Task: estimate the DD-RSH-CAM result for La_Hg in CuHg2AlSe4 (I-4, tetragonal) (2c position, (x, y, z) = (0, 0.5, 0.25)).
Answer: donor level (1+/0) above E_v 1.22 eV and donor level (1+/0) below E_c 0.00 eV

Task: estimate the DFT-HSE06 result for In on Cd's site in Cd2ZnO3 (Imm2) (remark: further charges may be stable).
Answer: donor level (1+/0) above E_v 1.25 eV and donor level (1+/0) below E_c 0.01 eV